| crystal | case | functional | remark | E_rel (rutile reference) [meV per formula unit] |
|---|---|---|---|---|
| α-PbO2-type TiO2 with 2 Al for Ti and 1 Mo for Ti in 8 formula units | lowest arrangement found, stress-free | GGA-PBEsol | the same calculation in r2SCAN+rVV10 missed its lab check; these methods wrongly put other TiO2 phases below rutile; the α-PbO2-type cell's phonons weren't tested | -44.6 |